B3LYP-D4/C-PCM gives the intermediate in the aqueous cleavage of the Ge-Cl bond of Ge(OH)3-Cl by HCl (3 further explicit waters, etchant at 1 mol/L, its parts already together, associative path; at this point: adduct) an internuclear distance of the scissile Ge–Cl bond to the leaving group of 2.415 Å.

ωB97X-D3(BJ) gives the gas-phase ligand exchange GeH4 + TiCl4 → GeH3Cl + TiHCl3 a Ge-Cl bond length in the first product (bond formed by the reaction) of 2.15 Å, a BO_Mayer(Ge–Cl) of the new bond in product 1 of 1.01, a Hirshfeld partial charge on the Ge atom of the first product of 0.33 e, a length of the newly formed Ti–H bond in the second product of 1.65 Å, a MBO(Ti–H) for the new bond in the second product of 0.97 and a q_Hirshfeld(Ti) in product 2 of 0.44 e.

ωB97X-D3(BJ) predicts that the gas-phase formation of GeCl₂(CH₃)₂ and Al(CH₃)₂Cl from GeCl₃CH₃ and Al(CH₃)₃ via ligand exchange has a Ge–Cl interatomic distance for the bond that reacts in the first reactant of 2.13 Å, a Mayer bond order of the reacting Ge-Cl bond in the first reactant of 1.07, a q(Ge) (Hirshfeld, reactant 1) of 0.43 e, an Al–C bond length (reacting bond, second reactant) of 1.96 Å, a MBO of the reacting Al–C bond in reactant 2 of 1.05 and a Hirshfeld atomic charge q(Al) in the second reactant of 0.59 e.

ωB97X-D3(BJ) gives the transition state for the gas-phase ligand-exchange reaction RhCl₃ + GeH₄ → RhHCl₂ + GeH₃Cl (singlet pathway, elementary step 1 of 2) a Ge–Cl separation for the bond created by the reaction of 2.95 Å and a Ge–Cl Mayer BO (bond made in the reaction) of 0.09.